First-principles data

Compound  Space group  Case  Functional  Remark  Computed smallest direct gap [eV]  expt.
cubic SrTiO3  Pm-3m, #221  -  PBE  -  2.270  smallest direct gap = 3.75 eV (cubic perovskite, Γ-Γ)
rhombohedral ordered Mg0.25Cd0.5Zn0.25Se  R3m, #160  -  LDA  doubtful: the cell isn't fully relaxed  0.798  -
PtP2SnSe6  C2  -0.5% uniaxial strain along [001]  HSE06@PBE  -  1.299  -
ordered WS1.5Se0.5  -  2D slab, biaxial strain ε∥ = +0.75%  GFN1-xTB (tight binding)  -  2.016  -